First-principles data

compound & case & method & remark & result \\
\hline
β-Si3N4(0001) with 6.0 NH2 and 6.0 NH per nm² & reaction N-H* + N-SiH2Cl* → (N)2SiH2* + HCl (later ligand exchange; following N-H* + SiH2Cl2 → N-SiH2Cl* + HCl; the grafted Si is bonded to one NH of the surface), 1.50 nm² cell & RPBE//r²SCAN+rVV10 & r2SCAN+rVV10 missed its lab check on barriers; may be largely strain; other bonds change too & reverse barrier height with respect to the products in their adsorbed state 0.50 eV; overall reaction barrier, maximum energy rise from any state to a subsequent state, including product desorption 1.60 eV \\
Si(110) with a monolayer of H (one on each outermost Si atom) & etch step (*Si)SiF3 + H2O(g) → *SiH + SiF3(OH)(g) (H2O breaking the last Si-Si back bond; once the site has reacted with 2 HF), supercell cross-section 1.25 nm² & HSE06-D3(BJ)//r²SCAN+rVV10 with a ωB97M-V cluster correction & r2SCAN+rVV10 missed its lab check on barriers; may include the relief of strain in an etched pit & energy barrier for the back reaction from the adsorbed product complex 3.59 eV \\
germanium dangling bond with two Si back-bonds and one Ge back-bond near the SiO$_2$/Si$_{0.5}$Ge$_{0.5}$(001) interface, Si$_{0.5}$Ge$_{0.5}$ relaxed & 0.9 Å into the Si0.5Ge0.5 from interface 1, total charge 0, reaction: Ge• + H2O → Ge-OH + H & HSE06 & one path at one site in one model; the released atom ends up bonded, not free; the products have a lower arrangement; not checked against measurements & backward barrier 0.42 eV; E$_{FS}$ − E$_{IS}$ 0.62 eV \\
NH$_2$/OH/NH-terminated a-Si$_2$N$_2$O (1.7, 3.4 and 3.4 groups/nm², respectively) & etch step (*NH)(*O)SiF2 + HCl(g) → (*O)SiClF2···*NH2 (HCl adding across the Si-N back bond; once the site has reacted with 1 HF), Si center with initial d(Si–F) = 1.58, 1.60 Å, d(Si–O) = 1.62 Å and d(Si–N) = 1.68 Å, cell area 1.18 nm² & rev-vdW-DF2//r²SCAN+rVV10 & r2SCAN+rVV10 missed its lab check on barriers; a higher saddle may lie on the way; a lower path may exist; its edge-sharing tetrahedra may be unusually reactive; one patch of a glass that a learned potential made; one site of one small amorphous model; other bonds change too; the saddle covers only a later part of the step; the saddle covers only part of the step; the surface is metastable, as it has a lower form & backward barrier 0.20 eV \\
hydroxylated anatase TiO$_2$(001), with 4.7 terminal OH per nm² & etch step *Ti + *OH + HCl(g) + H2O(g) → *Ti-Cl + H2O(g) + H2O(g) (HCl turning OH into H2O, with H2O as the proton's relay), 1.28 nm^2 surface supercell & r²SCAN+rVV10 & not checked against measurements; a barrierless path may exist; a higher saddle may lie on the way; the saddle covers only a later part of the step; the saddle covers only part of the step & energy barrier of the back reaction from the adsorbed products 0.47 eV \\
hydroxylated α-quartz SiO$_2$(0001) surface with a geminal silanol density of 9.7 OH/nm² & etch step (*O)2Si(OH)2 + HI(g) → (*O)2SiI(OH) + H2O(g) (HI replacing OH), 1.44 nm^2 surface supercell & ωB97M-V//r²SCAN+rVV10 & r2SCAN+rVV10 missed its lab check on barriers; a higher saddle may lie on the way; the saddle covers only a later part of the step; the saddle covers only part of the step & energy barrier of the back reaction from the adsorbed products 0.67 eV \\
clean Si(001)-(2×1) & reaction BH3(g) → BH2* + H* (dissociative adsorption; BH2 goes to the Ge atom and H to the Si atom) at the two atoms of one dimer (bare Si and bare Ge), periodic surface cell, 2.36 nm² & RPBE//r²SCAN+rVV10 & r2SCAN+rVV10 missed its lab check on barriers; other bonds change too & reverse activation barrier E$_a$(rev) 0.17 eV \\
V_O near an interface of Hf$_{0.5}$Zr$_{0.5}$O$_2$/SiO$_2$/Si(001) & 0.1 Å into the amorphous SiO2 from interface 2, the first interface of SiO2 with Hf0.5Zr0.5O2, total charge +1, reaction: H in the O vacancy → the vacancy + H on a nearby anion & HISS & one path at one site in one model; the products have a lower arrangement; not checked against measurements & backward barrier 0.19 eV; E$_{FS}$ − E$_{IS}$ 2.17 eV \\
Ga dangling bond with two As and one O back-bond near the Al$_2$O$_3$/Ga-terminated GaAs(001) interface & 0.8 Å into the GaAs from interface 1, the upper cation-terminated (001) face of GaAs against Al2O3, total charge 0, reaction: Ga-H + HF → Ga-F + H2 & HISS & one path at one site in one model; a doubtful saddle; no saddle lies above both ends; the products have a lower arrangement; not checked against measurements & backward barrier 1.19 eV \\
a Si dangling bond (backed by two Si and one O) near the interface of SiO2 on Si0.75Ge0.25(001) strained to Si & 0.7 Å into the Si0.75Ge0.25 from interface 2, total charge -1, reaction: Si-H + H in a bond of the channel → bare Si + H2 & HSE06 & one path at one site in one model; the bonds that change differ from those named; the products have a lower arrangement; this method missed its lab check & backward barrier 0.19 eV; E$_{FS}$ − E$_{IS}$ 0.86 eV \\
missing O atom near the interface of noncrystalline Al$_2$O$_3$ with the β-Ga$_2$O$_3$(-201) surface & 3.3 Å into the β-Ga2O3 from interface 1, total charge +1, reaction: H in the O vacancy → the vacancy + H on a nearby anion & HISS & one path at one site in one model; the products have a lower arrangement; not checked against measurements & backward barrier 0.61 eV; E$_{FS}$ − E$_{IS}$ 2.09 eV \\
bare (001) face of GaAs with the β-type centered (4×4) reconstruction & reaction PH2C(CH3)3(g) → PHC(CH3)3* + H* (dissociative adsorption) at the two atoms of one dimer (bare As and bare As), middle dimer in its block, cell area 1.28 nm² & rev-vdW-DF2//r²SCAN+rVV10 & r2SCAN+rVV10 missed its lab check on barriers; other bonds change too & reverse activation barrier E$_a$(rev) 0.49 eV \\
InF3(01-12) & ligand transfer F* + AlCl(CH3)2 → Cl* + AlF(CH3)2, which hands Cl to a top In atom (originally bonded to 6 F), 1.17 nm² cell & ωB97M-V//r²SCAN+rVV10 & r2SCAN+rVV10 missed its lab check on barriers; a higher saddle may lie on the way; a lower path may exist; other bonds change too; the barrier may be largely the molecule's release from another site; the saddle may be that of another motion & energy barrier of the back reaction from the adsorbed products 1.67 eV; overall activation energy with desorption included, taken as the largest climb from any state to a later one 2.66 eV \\
hydroxylated wurtzite ZnO(0001), with 5.6 bridging OH per nm² & etch step *Zn + *OH + HF(g) → *Zn-F + H2O(g) (HF turning OH into H2O), 1.08 nm^2 surface supercell & HSE06-D3(BJ)//r²SCAN+rVV10 & not checked against measurements; a higher saddle may lie on the way; the polar slab has an unscreened field; the product is barely a minimum; the saddle covers only a later part of the step; the saddle covers only part of the step & energy barrier of the back reaction from the adsorbed products 0.00 eV \\
dangling bond on a Si atom with two Si-Ge bonds and one Si-O bond near the interface of a HfO$_2$/SiO$_2$ gate stack on Si$_{0.75}$Ge$_{0.25}$(001) pseudomorphically strained to Si & 0.4 Å into the Si0.75Ge0.25 from interface 4, the lower (001) face of Si0.75Ge0.25 against SiO2, total charge 0, reaction: among the atoms of Si-H + HCl, a step that breaks Si-H, O-H and Hf-Cl and forms Si-Cl and H-H & r²SCAN+rVV10 & one path at one site in one model; a more direct path may be much lower; the products have a lower arrangement; not checked against measurements & backward barrier 0.92 eV \\
Si dangling bond with two Si and one O back bonds near the interface of Si(001) with a HfO$_2$/SiO$_2$ stack & 0.5 Å into the Si from interface 4, the lower (001) face of Si against SiO2, total charge 0, reaction: among the atoms of Si-H + HF, a step that breaks Si-H, O-H and Hf-F and forms Si-F, Hf-H and H-H & RPBE & one path at one site in one model; a more direct path may be much lower; not checked against measurements & backward barrier 2.41 eV \\
Si$_4$O$_5$N$_2$/Si(001) & Si dangling bond (backed by three Si, a model of the Pb1 centre) near the interface, 1.0 Å into the Si from interface 2, total charge 0, reaction: Si-H + H2O → Si-OH + H2 & RPBE & one path at one site in one model; the bonds that change differ from those named; the products have a lower arrangement; not checked against measurements & backward barrier 1.37 eV; E$_{FS}$ − E$_{IS}$ 0.67 eV \\
NiAl(110) at a terrace Cl density of 6.5 per nm² & etch step *NiCl + *Cl → NiCl2(g) (the Ni is an adatom, and takes Cl from the terrace), 0.92 nm^2 surface supercell & RPBE//r²SCAN+rVV10 & not checked against measurements; a structure isn't fully relaxed & energy barrier of the back reaction from the adsorbed products 0.18 eV \\
V_O near the a-Al$_2$O$_3$/bixbyite-In$_2$O$_3$(001) interface & 0.0 Å into the bixbyite In2O3 from interface 1, total charge +1, reaction: H in the O vacancy → the vacancy + H on a nearby anion & HSE06 & one path at one site in one model; the products have a lower arrangement; not checked against measurements & backward barrier 1.19 eV; E$_{FS}$ − E$_{IS}$ 0.75 eV \\
near-interfacial regular Si-O bond in model 2 of the amorphous SiO$_2$/InGaZnO$_4$ stack, both layers being amorphous & 0.8 Å into the amorphous SiO2 from interface 2, total charge 0, reaction: Si-O + H2O → Si-OH + H-O & r²SCAN+rVV10 & one path at one site in one model; an end point may not be fully relaxed; more than one step, with one saddle converged; the path dips below its end; not checked against measurements & backward barrier 0.17 eV \\
host Zn-O bond close to the interface of an amorphous HfO$_2$ film on amorphous InGa$_3$Zn$_2$O$_8$ & 0.3 Å into the amorphous HfO2 from interface 1, total charge 0, reaction: Zn-O + H2 → Zn-H + H-O & r2SCAN & one path at one site in one model; the bonds that change differ from those named; the end differs between HSE06 and r2SCAN; not checked against measurements & backward barrier 0.18 eV; E$_{FS}$ − E$_{IS}$ -0.12 eV \\
hydroxylated m-HfO$_2$(-111) with 2.3 terminal and 2.3 bridging OH plus 2.3 H$_2$O per nm² & etch step *Hf + *OH + HF(g) + HF(g) → *Hf-F + HF(g) + H2O(g) (HF turning OH into H2O, with a second HF as the proton's relay), 1.31 nm^2 surface supercell & rev-vdW-DF2//r²SCAN+rVV10 & not checked against measurements; a barrierless path may exist; a higher saddle may lie on the way; a lower path may exist; the product is barely a minimum; the saddle covers only a later part of the step; the saddle covers only part of the step & energy barrier of the back reaction from the adsorbed products 0.06 eV \\
N dangling bond (backed by three Ga) near the interface of Si$_3$N$_4$ on the polar faces of Al$_{0.25}$Ga$_{0.75}$N & 0.9 Å into the Al0.25Ga0.75N from interface 2, the N face, (000-1), of Al0.25Ga0.75N against Si3N4, total charge 0, reaction: N-H + H′2 → N-H′ + HH′ & RPBE & one path at one site in one model; an end point may not be fully relaxed; more than one step, with one saddle converged; the path dips below its end; not checked against measurements & backward barrier 0.82 eV \\
V_O defect in the interface region of a-HfO$_2$ on a-In$_2$O$_3$ & 0.7 Å into the amorphous HfO2 from interface 2, total charge 0, reaction: the O vacancy + H2 → 2 H on its cations & RPBE & one path at one site in one model; the H2 is bound to the site; more than one step, with one saddle converged; not checked against measurements & backward barrier 0.80 eV \\